| Compound | Symmetry | Case | Method | Result |
|---|---|---|---|---|
| MoZrN₂ | #187 | - | DFT-PBE | density of electronic states g(E) within roughly 0.2 eV on either side of the Fermi level 0.501 states/eV per atom |
| Mo₄S₃ | #166 | using the Mo₄Se₃ cell parameters | PBE+D3(BJ) | density of electronic states g(E) within roughly 0.2 eV on either side of the Fermi level 0.568 states/eV per atom |
| In₄CN₃ | #221 | - | DFT-PBEsol | density of electronic states g(E) within roughly 0.2 eV on either side of the Fermi level 0.326 states/eV per atom; arithmetic mean of the Voigt and Reuss shear moduli 93.90 GPa; Young's modulus E in the Hill approximation 237.4 GPa; elastic tensor component C11 273.1 GPa; elastic tensor component C12 114.9 GPa; elastic tensor component C44 105.3 GPa |
| L12 Pt₃Ga | #221 | +4.5% strain along [001], no Poisson relaxation | DFT-PBE | density of electronic states g(E) within roughly 0.2 eV on either side of the Fermi level 0.750 states/eV per atom; mean Fermi speed 3.216 10⁵ m/s; uniaxial tensile stress (negative in compression) 11.80 GPa |
| YP₂ | #191 | - | DFT-PBEsol | density of electronic states g(E) within roughly 0.2 eV on either side of the Fermi level 0.393 states/eV per atom; mean Fermi speed 9.210 10⁵ m/s |
| RuCoPtNi | #47 | using the FeCoPtNi cell parameters | DFT-PBEsol | density of electronic states g(E) within roughly 0.2 eV on either side of the Fermi level 1.519 states/eV per atom; mean Fermi speed 2.873 10⁵ m/s; spin polarization around the Fermi energy -11.17 %; highest spin magnetic moment among all atomic sites 1.313 μB |
| TiSiP2I2 | Pm | at 1 GPa | DFT (LDA) | density of electronic states g(E) within roughly 0.2 eV on either side of the Fermi level 0.317 states/eV per atom |
| CuGaSTe | Pm | - | DFT-PBEsol | density of electronic states g(E) within roughly 0.2 eV on either side of the Fermi level 0.688 states/eV per atom |
| Pt₂PdNiSi₄ | #6 | - | AM05 | density of electronic states g(E) within roughly 0.2 eV on either side of the Fermi level 0.282 states/eV per atom |
| Si₂CGe | #115 | - | DFT-PBE | density of electronic states g(E) within roughly 0.2 eV on either side of the Fermi level 0.078 states/eV per atom |
| PdNi3 | Cmmm | - | PW91 | density of electronic states g(E) within roughly 0.2 eV on either side of the Fermi level 1.569 states/eV per atom; mean Fermi speed 2.480 10⁵ m/s; spin polarization around the Fermi energy -78.79 %; highest spin magnetic moment among all atomic sites 0.758 μB |
| NbWSSe₃ | #156 | +3% (0001) biaxial strain, out-of-plane dimension fixed | DFT-PBE | density of electronic states g(E) within roughly 0.2 eV on either side of the Fermi level 0.507 states/eV per atom |